Compound; Theory; Remark; Common logarithm of the pseudo-unimolecular rate constant in s⁻¹ at 200 °C with the co-reactant at 100 Pa; Common logarithm of the pseudo-unimolecular rate constant in s⁻¹ at 300 °C with the co-reactant at 100 Pa; Common logarithm of the pseudo-unimolecular rate constant in s⁻¹ at 400 °C with the co-reactant at 100 Pa
gas-phase reaction W(OEt)6 + NH3 → W(NH2)(OEt)5 + EtOH; transition-state theory on ωB97M-V//PBE0-D3(BJ); "not checked against measurements; the barrier from the reactants' complex may be much higher"; -10.4; -8.3; -6.8
gas-phase reaction SiMe(OMe)3 + NH3 → Si(NH2)(OMe)3 + CH4; transition-state theory on ωB97M-V//PBE0-D3(BJ); "not checked against measurements; the barrier from the reactants' complex may be much higher"; -21.6; -17.5; -14.6